Simulation summary

rev-vdW-DF2 predicts that the band of the Si-F stretch of F bonded to Si (mixed with the motion of the slab's own bonds; 4 modes per cell) on amorphous SiO2 surface with 4.1 fluorine atoms per square nanometer (slab model with a cell area of 1.5 nm²) (remark: such values missed their lab check in r2SCAN+rVV10; one small patch, and a learned potential made the glass) has an intensity-weighted average harmonic wavenumber of 923 cm^-1. DFT-HSE06 gives a S atom occupying a N lattice site in alpha-trisilicon tetranitride (6c site, 3-fold coordinated by silicon, average site–Si distance 1.73 Å) (remark: this method missed its lab check) a most positive stable charge state of 1 e and a minimum stable charge state of -3 e. B2GP-PLYP-D3(BJ)//ωB97X-D3(BJ) predicts that the gas-phase dissociation Rh(iPr-amd)(CO)2 → Rh(iPr-amd)(CO) + CO (iPr-amd: N,N'-diisopropylacetamidinato) (remark: not checked against measurements) has a bond cleavage energy at 0 K of 2.42 eV. r²SCAN with HSE06 band edges + a polaron self-interaction correction predicts that a Na atom occupying an In lattice site in rhombohedral ZnInGaO4 (IGZO) (space group R3m) (best-case growth conditions for incorporation, μ_Na = -2.34 eV and μ_In = -2.98 eV with the elemental standard states as zero) (remark: not checked against measurements) has an E_form at the VBM (q = -1) of 5.01 eV. r²SCAN + Boltzmann transport with a constant mean free path gives tetragonal SrZn11 (space group I41/amd) (cell and coordinates from the r²SCAN meta-GGA) (remark: not checked against measurements) a transverse Lorentz-force magnetoresistance Δρ/ρ (mean over three axes, B × MFP = 100 T nm) of 3.3 %, a transverse Lorentz-force magnetoresistance Δρ/ρ (mean over three axes, B × MFP = 1000 T nm) of 61 %, a relative resistivity change from orbital motion in a longitudinal magnetic field, averaged over three axes at Bℓ = 100 T nm of 1.6 % and a relative resistivity change from orbital motion in a longitudinal magnetic field, averaged over three axes at Bℓ = 1000 T nm of 18 %. rev-vdW-DF2 predicts that the band of the bend of OH bonded to three Zn (the higher in wavenumber of 2 such; one mode per cell) at the reacting site after the step O-H* + MoO2Cl2 → O-MoO2Cl* + HCl on hydroxyl-covered wurtzite-type ZnO(0001) with 5.6 bridged OH groups per nm² (slab model with a cell area of 1.1 nm²) (remark: not checked against measurements; the slab has an unscreened polarization field; the product may have lower forms) has an out-of-plane IR intensity per cell of 0.1 km/mol. r²SCAN+rVV10 predicts that a top Hf atom (originally bonded to 6 F) carrying 4 Cl (the surface has 4 F fewer) on amorphous HfF4 (in-plane supercell area: 1.39 nm2) (remark: a state may be metastable; one site of one small amorphous model) has a Bader atomic charge of Hf of 2.57 e, a total Bader charge on the ligands of -2.43 e, an outward relaxation of the Hf atom of 0.35 Å, a length of the shortest bond between Hf and a surface atom of 2.12 Å and a number of bonds still linking the Hf atom to the surface of 2. scalar-relativistic ωB97M-V gives an isolated neutral H–Os atom pair (lowest potential curve found, separated-atom asymptote set to zero) (remark: not checked against measurements; lacks spin-orbit coupling, which matters here) a V(r = 1 Å) of 6.141 eV, a V(r = 1.1 Å) of 2.204 eV, a V(r = 1.2 Å) of -0.191 eV and a V(r = 1.3 Å) of -1.594 eV. harmonic transition-state theory on RPBE//rev-vdW-DF2 gives the reaction RuCl2(CO)3* + Al* → RuCl(CO)3* + AlCl* on the Ru(0001) surface a log10 of the forward rate coefficient in s⁻¹ per surface site at 200 °C, for unit coverages of the reactants of 10.2, a log10 of the forward rate coefficient in s⁻¹ per surface site at 300 °C, for unit coverages of the reactants of 10.7, a log10 of the forward rate coefficient in s⁻¹ per surface site at 400 °C, for unit coverages of the reactants of 11.0 and a log10 of the reverse rate coefficient in s⁻¹ per surface site at 300 °C, for unit coverages of the reacting species of 0.4. r²SCAN-D4/SMD//B3LYP-D4 predicts that the aqueous cleavage of the W-O bond of WO2(OH)-OWO2OH (a cluster model of WO3) by HF with H3O⁺ (3 further explicit waters, etchant at 1 mol/L, its parts already together, a path on which the metal first binds the new group) (remark: this method missed its lab check; includes the metal's uptake of water; the metal may hold too few waters; forms with a further bridge, which can be much lower, were left out) has a Gibbs free energy of the product complex relative to the separated reactants at 25 °C of -26.7 kJ mol⁻¹. ωB97M-V//ωB97X-D3(BJ) predicts that gaseous Au(N2)⁺ (rearranged, cation of: (dinitrogen)gold) has a spin multiplicity of the ground state of 1. DFT-HSE06 predicts that an O vacancy near the interface of amorphous Al2O3 on amorphous InGa3Zn2O8 (1.2 Å into the amorphous Al2O3 from interface 1, at a site bonded to 2 Al + 1 Ga) (remark: one site in one model; a nearby site is lower; a lower state of another sort isn't counted; includes a wider rearrangement of the stack; not converged with the cell's size; a lower structure may be missing; this method missed its lab check) has an effective U for charge state +1 of -0.83 eV. r²SCAN+rVV10 predicts that a vacuum-separated HfO2 (101) slab containing 8 cation planes and constructed from the non-centrosymmetric orthorhombic structure (space group Pca2_1) (polar axis [001], clean surfaces, cell relaxed in plane, unrelaxed areas, surfaces named by the polarization before relaxation) (remark: this method missed its lab check; the film left that phase as it relaxed, and what it became depends on the search) has a (d_7,8 − d_bulk)/d_bulk for cation planes numbered from the +P face of -1.5 %. PBEsol (partly with r²SCAN force constants) + T-matrix and Boltzmann transport predicts that a Si atom occupying an Al lattice site in zincblende aluminium antimonide (q = +1, defect density 1×10²⁰ cm⁻³, without phonon-carrier scattering) (remark: the same calculation in r2SCAN missed its lab check on dopants that give free carriers) has a mean phonon-defect scattering rate τ⁻¹ at 0.5 THz from the mass perturbation V_M alone of 6.9e-06 ns⁻¹, a mean phonon-defect scattering rate τ⁻¹ at 1 THz from the mass perturbation V_M alone of 0.00015 ns⁻¹, a mean phonon-defect scattering rate τ⁻¹ at 1.5 THz from the mass perturbation V_M alone of 0.0023 ns⁻¹, a mean phonon-defect scattering rate τ⁻¹ at 2 THz from the mass perturbation V_M alone of 0.0081 ns⁻¹ and a mean phonon-defect scattering rate τ⁻¹ at 3 THz from the mass perturbation V_M alone of 0.0031 ns⁻¹. LAK + Boltzmann transport with a constant mean free path predicts that tetragonal Mg2Ir5GeB2 (space group P4/mbm) (cell and coordinates from the r²SCAN meta-GGA) (remark: the same calculation in r2SCAN missed its lab check; so anisotropic that a polycrystal's value can lie far from the mean) has a n_H(295 K) from the magnitude of the mean Hall coefficient of 2.82 ×10²² cm⁻³ and a μ_H/λ at 295 K (mean free path λ in nm) of 0.827 cm² V⁻¹ s⁻¹. PW6B95-D3(BJ)//ωB97X-D3(BJ) predicts that the reactant complex of the gas-phase abstraction Al(CH3CH(CH3)O)(CH3)2 + OH → Al(CH3CH(CH3)O)(CH2)(CH3) + H2O (doublet) (remark: not checked against measurements) has an enthalpy relative to the separated reactants at 298 K of -218.3 kJ mol⁻¹.